First-principles data

rVV10 predicts that Cl substituting for S (site 4 of 6) in ScSb3S6 [P21/m] (1 in 24) has a substitution energy of -0.10 eV.

PBEsol gives S substituting for Cr in K2Cr2O7 [C2/c] (1 in 8) a substitution energy of 1.00 eV.

LDA gives Sn-site Si in P1 Se3 Sn1 [P2_1/c] (site fraction 1/8) a substitution energy of 1.20 eV.

LDA gives Ga substituting for Zn in Mg2CdZnO4 [P-4m2] (1 in 8) (remark: doubtful: it includes the strain energy of another functional's geometry) a substitution energy of -0.52 eV.

MACE-MPA-0 (machine-learned potential) predicts that Al substituting for Si in Hg2SiTe4 [I-4] (1 in 5) has a substitution energy of -0.99 eV.

PBEsol gives Ga substituting for Si in Y5Si3 [P63/mcm] (1 in 12) a substitution energy of 0.64 eV.

r²SCAN gives P-site Sb (site 1 of 2) in O14 P4 Sr1 V2 [P-1] (site fraction 1/8) (remark: doubtful: it includes the strain energy of another functional's geometry) a substitution energy of 5.14 eV.

PBEsol predicts that Zn-site Mg (next to 4 Se) in Hg1 Se2 Te2 Zn3 [P3m1] (site fraction 1/12) has a substitution energy of -1.21 eV.

HSE06 gives Cr-site Hf in trichromium silicide [Pm-3n] (site fraction 1/24) (remark: doubtful: it includes the strain energy of another functional's geometry) a substitution energy of 0.36 eV.

PBEsol predicts that Ge-site Au in pyrite-type GeN2 (site fraction 1/8) (remark: doubtful) has a substitution energy of 4.00 eV.

HSE06 gives Si-site Bi in Cu1 La3 S7 Si1 [P6_3] (site fraction 1/4) a substitution energy of 3.59 eV.

r2SCAN+rVV10 gives Pt-site Au (site 1 of 3) in Al3 La2 Pt4 Si1 [P-4m2] (site fraction 1/16) (remark: doubtful) a substitution energy of 0.98 eV.

r2SCAN+rVV10+SOC predicts that Bi substituting for Sb (next to 2 Nb and 8 Ti) in Ti8Nb2CrSb5 [C2] (1 in 10) (remark: doubtful: it includes the strain energy of another functional's geometry) has a substitution energy of 1.14 eV.

PBEsol gives F substituting for O (3-fold site) in CaH2PbO2Br2 [Cm] (1 in 8) a substitution energy of 1.65 eV.

PBEsol gives Ag substituting for Rh (next to 6 Sc and 2 Zr) in Sc5ZrRh6 [C2/m] (1 in 18) a substitution energy of 1.69 eV.

GAM predicts that Mo-site Ti (site 2 of 2) in Ir5 Mo2 Pt1 [Amm2] (site fraction 1/8) (remark: doubtful: it includes the strain energy of another functional's geometry) has a substitution energy of -1.69 eV.

PBEsol gives Se-site P (next to 1 Cd, 2 In and 1 Li) in Cd1 In1 Li1 Se3 [Cm] (site fraction 1/18) a substitution energy of 2.08 eV.

PET-OMAD-S (machine-learned potential) gives In-site Hg in In1 Y4 Zn3 [R-3m] (site fraction 1/4) a substitution energy of -0.05 eV.

r2SCAN+rVV10 predicts that Li-site Mg (site 1 of 2) in wurtz-kesterite Li2ZnGeSe4 (site fraction 1/8) has a substitution energy of 0.81 eV.

r2SCAN+rVV10 gives Zn-site Ni in Au2 Mg3 Sc2 Zn1 [P-4m2] (site fraction 1/4) a substitution energy of 0.33 eV.

PET-OMat-S+D3(BJ) (machine-learned potential) predicts that Sb substituting for Sn in Cu2CdSnS3Se [Cm] (1 in 4) has a substitution energy of 1.28 eV.

PBEsol gives Si-site Zn in Al1 Na1 Si1 [P4/nmm] (site fraction 1/8) a substitution energy of 0.80 eV.

AM05 predicts that Ti-site Ge in perovskite Ti3AlC (site fraction 1/24) (remark: doubtful: it includes the strain energy of another functional's geometry) has a substitution energy of 2.77 eV.

MACE-MPA-0 (machine-learned potential) predicts that As-site S in As1 In4 P3 [Pmm2] (site fraction 1/4) has a substitution energy of -0.30 eV.